Calculated properties

When KNbOI4 (space group C2) is calculated with r²SCAN, the electronic permittivity by r2SCAN is 5.88. When tetragonal Rb3Ca2F7 (space group #136) is calculated with r²SCAN, the electronic permittivity by r2SCAN is 2.05. When orthorhombic NaCuS2 (space group #58) is calculated with r²SCAN, the electronic permittivity by r2SCAN is 9.24. When tetragonal AgAlSnS4 (space group #82) is calculated with r²SCAN, the electronic permittivity by r2SCAN is 5.62. We ran r²SCAN on AuScO2 (space group P63/mmc) and found that its electronic permittivity by r2SCAN is 6.61. When orthorhombic BiTaO4 is calculated with r²SCAN, the electronic permittivity by r2SCAN is 5.35. We ran r²SCAN on triclinic Sr4Hf3SnO12 (space group #2) and found that its electronic permittivity by r2SCAN is 4.01. When orthorhombic TlAgTe (space group #62) is calculated with r²SCAN, the electronic permittivity by r2SCAN is 15.29. When K2Ge2O5 (space group C2/c) is calculated with r²SCAN, the electronic permittivity by r2SCAN is 2.54. We ran r²SCAN on MgZn3Te4 (space group Pmn21) and found that its electronic permittivity by r2SCAN is 6.87. When trigonal Rb3ScV2O8 (space group #164) is calculated with r²SCAN, the electronic permittivity by r2SCAN is 3.39. When tetragonal KNaO (space group #129) is calculated with r²SCAN, the electronic permittivity by r2SCAN is 2.90. When monoclinic Cu2HgSiTe2Se2 (space group #5) is calculated with r²SCAN, the electronic permittivity by r2SCAN is 12.75. We ran r²SCAN on monoclinic Al4GeO8 (space group #12) and found that its electronic permittivity by r2SCAN is 3.02. When orthorhombic SrMg2O3 (space group #71) is calculated with r²SCAN, the electronic permittivity by r2SCAN is 3.27. When Mg2CdTeSe2 (space group Cmc21) is calculated with r²SCAN, the electronic permittivity by r2SCAN is 5.16. We ran r²SCAN on triclinic Cu8Ga7AlO16 (space group #1) and found that its electronic permittivity by r2SCAN is 5.91. We ran r²SCAN on monoclinic CaAl2O4 (space group #11) and found that its electronic permittivity by r2SCAN is 3.08. When Zn2TeI3 (space group P21/c) is calculated with r²SCAN, the electronic permittivity by r2SCAN is 4.94. We ran r²SCAN on orthorhombic NaCu2NbS4 (space group #40) and found that its electronic permittivity by r2SCAN is 4.80. We ran r²SCAN on Ag2HgGeTe2S2 (space group C2) and found that its electronic permittivity by r2SCAN is 9.74. We ran r²SCAN on Ba2Sc2O5 (space group Pbam) and found that its electronic permittivity by r2SCAN is 4.10. We ran r²SCAN on tetragonal NaBa4Ga2B8O18Br3 (space group #102) and found that its electronic permittivity by r2SCAN is 2.96. We ran r²SCAN on Ag2CdGeTe2Se2 (space group C2) and found that its electronic permittivity by r2SCAN is 10.45. When tetragonal Cd2GeSiAs4 (space group #82) is calculated with r²SCAN, the electronic permittivity by r2SCAN is 12.85. We ran r²SCAN on BaLaCuSe3 (space group Pnma) and found that its electronic permittivity by r2SCAN is 6.49. When monoclinic Ag2In2Te3Se (space group #5) is calculated with r²SCAN, the electronic permittivity by r2SCAN is 9.49. We ran r²SCAN on Bi3InSn2Se8 (space group C2/m) and found that its electronic permittivity by r2SCAN is 15.20. We ran r²SCAN on tetragonal Ag2MgSnSe4 (space group #121) and found that its electronic permittivity by r2SCAN is 7.58. We ran r²SCAN on GaSi3C3N (space group Pm) and found that its electronic permittivity by r2SCAN is 6.26. We ran r²SCAN on AgMoO2(AsO4) (space group Pnma) and found that its electronic permittivity by r2SCAN is 4.51. We ran r²SCAN on tetragonal ordered Cd0.5Zn0.5Te (space group #122) and found that its electronic permittivity by r2SCAN is 7.74.